With r2SCAN ΔSCF on r2SCAN+rVV10 geometries, we obtain for a surface Ru atom (bonded to 9 Ru, and to O of the adsorbate; level with the adsorbate-free surface's top heavy atom) beside intact adsorbed EtCOOH on clean Ru(0001) surface (adsorbed at an areal density of 0.99/nm²) (remark: its lab check passed, but had no case like this) a core-level Ru 3d5/2 binding energy (from the Fermi level, calibrated to one measured line) of 279.87 eV, a core-level Ru 3d5/2 binding-energy shift (relative to the substrate's own line) of -0.13 eV, an initial-state part of the Ru 3d5/2 shift (relative to the substrate's own line) of -0.08 eV and a final-state (screening) part of the Ru 3d5/2 shift (relative to the substrate's own line) of -0.05 eV.